First-principles data

BiRuO3F2 (C2/c) | DFT (r2SCAN) | total magnetic moment per atom 0.00 μB/atom
Cu3AsP (R-3m) | r2SCAN+rVV10 | ρ_calc 6.53 g/cm³ | formation energy with respect to competing phases 24 meV per atom | atomisation energy per atom 3.85 eV/atom | total DOS at the Fermi energy 0.40 per eV per atom
CoPd2Au2 (I4/mmm), (001) surface | DFT (r2SCAN) | E_vac − EF 5.11 eV
Co2In2Si3 (P-3m1) | DFT (r2SCAN) | ρ_calc 6.36 g/cm³ | formation energy with respect to competing phases 57 meV per atom | total DOS at the Fermi energy 0.34 per eV per atom